ordered K₀.₅Na₀.₅TaO₃ (space group Amm2, No. 38) / vdW-DF-C09 (remark: doubtful) / me* 0.39 m_e
ordered In₀.₂₅Sc₀.₂₅Al₀.₅N (space group I-4m2, No. 119), on the lattice of YScAl2N4 / r²SCAN / me* 0.21 m_e
Na₂MgI₄ (space group Cmmm, No. 65) / optB88-vdW / me* 0.31 m_e
Sr₂MoCdO₆ (space group Fm-3m, No. 225), on the lattice of Sr2UCdO6 / r²SCAN / me* 1.97 m_e
LiAgC₂ (space group P-6m2, No. 187), +1.5% biaxial strain in the (0001) plane / PBEsol / me* 0.31 m_e
Na₂H₄ScO₄Cl (space group P4/nmm, No. 129) / PBEsol / me* 0.49 m_e
RbKAuAs (space group P2₁/m, No. 11) / HSE06 / me* 0.34 m_e
BeCdHgSe3 (space group P3m1), +1% biaxial strain in the (0001) plane / HSE06 / me* 0.11 m_e
SrPbW2Se8 (space group I-4) / AK13 (remark: doubtful) / me* 1.43 m_e
C4H8N2O2Te (space group P-1) / rVV10 (remark: doubtful) / me* 3.26 m_e
ordered Zn₀.₈Hg₀.₂Se₀.₂Te₀.₈ (space group P1, No. 1), +0.8% biaxial strain in the (001) plane / vdW-DF-cx / me* 0.06 m_e
Li₃LaAs₂ (space group P-3m1, No. 164) / r²SCAN+SOC / me* 0.33 m_e
Cs6AgAuSe2 (space group P-6m2) / PBEsol / me* 0.54 m_e
La₂WO₆ (space group Pmn2₁, No. 31), -2.25% biaxial strain in the (001) plane / PBEsol / me* 1.38 m_e
AlN (space group Fm-3m), -0.75% uniaxial strain along [001] / HSE06 / me* 0.38 m_e
BaZrN₂ (space group P4/nmm, No. 129), +3% uniaxial strain along [001], other dimensions held / r²SCAN+rVV10 / me* 0.33 m_e
face-centered cubic Rn / r²SCAN+D3(BJ) / me* 0.32 m_e
SrMg2Te3 (space group P-3m1) / LDA (VWN) / me* 0.26 m_e
CdSbS₂Cl (space group C2/m, No. 12) / SOGGA / me* 0.36 m_e
RbBrCl₂ (space group R-3m, No. 166), -1% biaxial strain in the (0001) plane / r²SCAN / me* 1.15 m_e
FeZnZr₂O₆ (space group R3, No. 146) / r²SCAN / me* 3.31 m_e
Mg3Sc2O6 (space group R3m) / LMBJ / me* 0.91 m_e
LiAg2SbCl6 (space group R3) / PBEsol / me* 0.81 m_e
Cs₂Na₂HfTe₄ (space group C222, No. 21) / PBEsol (remark: doubtful) / me* 1.19 m_e